Simulation summary

compound; space group; functional; result
InSc4SiC2; P-6m2; DFT (r2SCAN); "density 4.118 g cm⁻³; average nearest-neighbor distance ⟨dNN⟩ 2.480 Å; a-axis length 3.324 Å; cell length c 14.61 Å; mean Si-site bond distance (CN = 12) 3.123 Å"
Sr2Ir3Cu; R-3m; DFT (PBEsol); "density 12.34 g cm⁻³; average nearest-neighbor distance ⟨dNN⟩ 2.835 Å; a-axis length 5.379 Å; cell length c 13.13 Å; mean Cu-site bond distance (CN = 6) 2.684 Å"
HgNa2SiS3Se; Cm; hybrid DFT (HSE06); "density 3.935 g cm⁻³; average nearest-neighbor distance ⟨dNN⟩ 2.363 Å; a-axis length 7.730 Å; lattice constant b 7.784 Å; cell length c 6.773 Å; β (conventional cell) 111.3 °"
CrV3Zr4Ge4; C2/m; DFT (r2SCAN); "density 7.135 g cm⁻³; average nearest-neighbor distance ⟨dNN⟩ 2.640 Å; a-axis length 5.274 Å; lattice constant b 14.39 Å; cell length c 5.274 Å; β (conventional cell) 90.38 °"
Nb10CoRh; C2/m; DFT (r2SCAN); "density 8.918 g cm⁻³; average nearest-neighbor distance ⟨dNN⟩ 2.749 Å; a-axis length 9.153 Å; lattice constant b 6.527 Å; cell length c 7.173 Å; β (conventional cell) 108.5 °"
Zn2Al2Se5; P-3m1; HSE06+D3; "density 4.780 g cm⁻³; average nearest-neighbor distance ⟨dNN⟩ 2.434 Å; a-axis length 3.821 Å; cell length c 15.93 Å; mean Zn-site bond distance (CN = 6) 2.633 Å"
InAlP2; Pmmn; DFT (PBEsol); "density 4.652 g cm⁻³; average nearest-neighbor distance ⟨dNN⟩ 2.539 Å; a-axis length 3.713 Å; lattice constant b 5.241 Å; cell length c 7.473 Å; mean P-site bond distance (CN = 8) 2.852 Å"
AlInPt2Ag4; P-6m2; DFT (r2SCAN); "density 10.94 g cm⁻³; average nearest-neighbor distance ⟨dNN⟩ 2.683 Å; a-axis length 4.460 Å; cell length c 8.489 Å; mean Ag-site bond distance (CN = 11) 2.920 Å"
Zn2Mg2S3Te; P3m1; DFT (r2SCAN); "density 3.577 g cm⁻³; average nearest-neighbor distance ⟨dNN⟩ 2.433 Å; a-axis length 4.027 Å; cell length c 13.32 Å; mean Mg-site bond distance (CN = 4) 2.531 Å"
Nb2V; P-3m1; DFT (r2SCAN); "density 7.945 g cm⁻³; average nearest-neighbor distance ⟨dNN⟩ 2.766 Å; a-axis length 4.527 Å; cell length c 2.788 Å; mean Nb-site bond distance (CN = 8) 2.775 Å"
InBPSb; Pmm2; DFT (r2SCAN); "density 5.396 g cm⁻³; average nearest-neighbor distance ⟨dNN⟩ 2.337 Å; a-axis length 3.236 Å; lattice constant b 3.512 Å; cell length c 15.07 Å; mean B-site bond distance (CN = 4) 2.061 Å"
Ga2Ir; Immm; DFT (r2SCAN); "density 10.85 g cm⁻³; average nearest-neighbor distance ⟨dNN⟩ 2.545 Å; a-axis length 4.150 Å; lattice constant b 4.160 Å; cell length c 5.881 Å; mean Ga-site bond distance (CN = 7) 2.713 Å"